r2SCAN predicts that NiSeO4 (Cmcm) has a largest atomic moment of 1.66 μB, a magnetisation of 0.00 T and a lead of parallel spins over the best other order of -21 meV per magnetic atom.

r2SCAN gives ZnRhCa₄ (F4̄3m) a net moment of 0.00 μB per atom.

r2SCAN+rVV10 predicts that CaY6Te8 (Fm-3m) has a calculated band gap of 0.00 eV.

r2SCAN+U predicts that cryolite-type trisodium hexafluorochromate has an energy of formation of -3.08 eV per atom.

r2SCAN predicts that interstitial H in PtNiCa₂P₂ (Pmc2₁) has a binding energy of one added H atom of -0.14 eV, a volume that one added H atom takes up of 1.3 Å³ and a change of the cell's net moment with one H atom added of 0.00 μB.

r2SCAN0 predicts that Sn₈Ge₇TaF₄₈ (Fmmm) has a density of 3.62 g/cm³ and an energy above competing phases of 68 meV/atom.

r2SCAN+rVV10 gives a (111̄) slab of W₂CuBiO₈ (C2/m) an ionization potential of 6.34 eV.

r2SCAN+rVV10 predicts that Cd₂SbBr (I4̄2d) has an energy of formation of -0.36 eV per atom.

r2SCAN gives a (011) slab of ZnNi₆Ti (Cmmm) a surface energy of 2.04 J/m².

r2SCAN+rVV10 predicts that Ruddlesden–Popper Sr3Ti2O7 (I4/mmm) has a net moment of 0.00 μB per atom.

r2SCAN gives a (011̄8) slab of Co₂Mn₃ (R3̄m) a surface energy of 2.42 J/m².

r2SCAN predicts that CoTa₂B₂ (Immm) has an energy of formation of -0.69 eV per atom.

r2SCAN gives Al₂Zn₂La (I4/mmm) an energy of the cheapest swap of two unlike atoms of 0.26 eV.

HSE06 gives Ca2Si2AsP3 (C2) a volume of 22.3 Å³ per atom.

r2SCAN predicts that a neutral missing Pt atom in PtScGe (Pnma) (Pt-rich regime) has a defect formation energy of 2.58 eV.

r2SCAN predicts that a (110) slab of Al₃₁BN₃₂ (P4̄3m) has a surface energy of 2.40 J/m².

r2SCAN predicts that the (110) surface of PdCd4 (Im-3m) has a surface energy of 0.78 J/m².

r2SCAN gives AuLaTe₂ (Pbcm) a density of 8.20 g/cm³, an energy above competing phases of 3 meV/atom and a cohesive energy of 4.19 eV/atom.

r2SCAN+rVV10 predicts that calcium acetylide (CaC₂) (I4/mmm) has an energy of formation of -0.14 eV per atom. As measured, it has a formation enthalpy of -59.8 kJ/mol (C11, 298 K).

r2SCAN+U gives Li5Mn2Fe3O10 (C2/c) a net moment of 0.00 μB per atom.

r2SCAN gives potassium metazirconate (K₂ZrO₃) (Pnma) an energy of formation of -2.70 eV per atom.

RPBE gives a (201) slab of SnAl₂La₂ (P4/mbm) an adsorption energy of N by RPBE of -1.59 eV.

r2SCAN+rVV10 gives rock-salt magnesium selenide (Fm3̄m) an energy of formation of -1.47 eV per atom. When it is measured, the formation enthalpy is -272 kJ/mol, or -1.41 eV/atom (NaCl type (B1), 298 K).

r2SCAN predicts that a (011̄8) slab of La₄TeS₃ (R3̄m) has a surface energy of 0.60 J/m².